DFT results

tetragonal Zr2Te (P4/nmm)
functional: r2SCAN+D4
magnetization M: 0.00 μB per atom